When Na<sub>6</sub>OTe<sub>2</sub>(10-10) surface [P-3m1] (film thickness 17.6 Å) is calculated with DFT (r2SCAN), the specific surface energy is 0.42 J/m2. We ran DFT (PBEsol) on a (100) slab of NbSn<sub>2</sub> intermetallic [I4/mmm] (film thickness 9.1 Å) and found that its specific surface energy is 1.71 J/m2. We ran DFT (PBEsol) on ThNCl(100) surface [P4/nmm] (film thickness 12.1 Å) and found that its specific surface energy is 0.98 J/m2. When a (110) slab of Ag<sub>5</sub>Cu intermetallic [P4/mmm] (film thickness 6.0 Å) is calculated with hybrid DFT (HSE06) (remark: doubtful: it includes the strain energy of another functional's geometry), the specific surface energy is 0.90 J/m2. We ran DFT (PBEsol) on ordered Ba<sub>0.8</sub>Ca<sub>0.2</sub>Te(11-20) surface [R-3m] (film thickness 4.8 Å) and found that its specific surface energy is 0.47 J/m2. When the (100) surface of Ta4Mo3 [C2/m] (15.2 Å film) is calculated with DFT (PBEsol), the specific surface energy is 3.18 J/m2. We ran SG4 on a (100) slab of lutetium telluride (Lu<sub>2</sub>Te<sub>3</sub>) [Fddd] (film thickness 8.4 Å) (remark: doubtful: it includes the strain energy of another functional's geometry) and found that its specific surface energy is 0.72 J/m2. We ran BEEF-vdW on a (001) slab of vanadium niobium oxide (VNbO<sub>4</sub>) [I4<sub>1</sub>/a] (film thickness 7.6 Å) (remark: doubtful: it includes the strain energy of another functional's geometry) and found that its specific surface energy is 0.32 J/m2.